According to DFT (PBE), a (110) film of Nb (about 12 Å thick, with Ta for the outermost Nb) has an electron work function of 4.73 eV.
According to DFT (PBEsol), a (11-20) slab of NbTiCN (R3m, No. 160) (9.3 Å thick layer) has an electron work function of 3.66 eV.
According to DFT (PBE), a (100) slab of NiPdGe2 (Pmn21, No. 31) (7.1 Å thick layer) has an electron work function of 4.48 eV.
According to DFT (PBEsol), a (001) slab of CuAsS (ca. 11 Å thick) has an electron work function of 4.87 eV.
At the r2SCAN+D3(BJ) level, the (010) surface of Ta2NbWMo2 (Cmm2) (9.2 Å film) shows an electron work function of 4.69 eV.
According to HSE03, a (0001) slab of SnMoSi (P3212, No. 153) (9.3 Å thick layer) has an electron work function of 4.29 eV.
According to DFT (LDA), a (11-20) slab of InCuNi (P3m1, No. 156) (8.4 Å thick layer) has an electron work function of 4.74 eV.
At the revPBE level, a (001) slab of NiB (ca. 9 Å thick, outermost boron exchanged for carbon) shows an electron work function of 5.07 eV.
At the WC level, a (10-10) film of Sc2Pb (about 9 Å thick, with Y for the outermost Sc) shows an electron work function of 3.21 eV.
According to PBE+D3(BJ), an ultrathin sheet of PbSiAs2 (R3m, No. 160) (3-layer stack) (remark: doubtful) has an electron work function of 3.58 eV.
According to DFT (PBEsol), a (100) slab of HfSiSe (P4/nmm, No. 129) (9.0 Å thick layer) has an electron work function of 4.58 eV.
At the r2SCAN+D3(BJ) level, a sheet of TiOCl (Pmmn) (2 layers) (remark: doubtful) shows an electron work function of 5.14 eV.